At the RPBE on r2SCAN+rVV10 geometries level, an orthorhombic (Pca2_1) Hf0.5Zr0.5O2(001) ferroelectric capacitor with Mo(110) electrodes at zero bias (8 cation planes thick, ordered alloy, bcc Mo strained to fit the film, abrupt single-domain model, polarization counted from cubic fluorite, with 1/2 O removed for each outermost cation at its top interface, polarized away from the top interface) (remark: not checked against measurements; includes any change in the interface's reconstruction) shows a relative formation energy ΔE_f (stoichiometric interface as zero, O2 reservoir at 0 K, uncorrected) of 3.69 eV per O removed.
At the PBEsol on r2SCAN+rVV10 geometries level, a polar Pca2_1 Hf0.5Zr0.5O2(001) slab between the Ti faces of two TiN(111) electrodes shorted together (8 cation planes thick, ordered alloy, rock-salt TiN strained to fit the film, abrupt single-domain model, polarization counted from cubic fluorite, with 1 O removed for each outermost cation at its top interface, polarized away from the top interface) (remark: not checked against measurements; an energy is sensitive to spin; the film became distorted at an interface; the reference film became distorted at an interface; includes any change in the interface's reconstruction) shows a relative formation energy ΔE_f (stoichiometric interface as zero, O2 reservoir at 0 K, uncorrected) of 5.35 eV per O removed.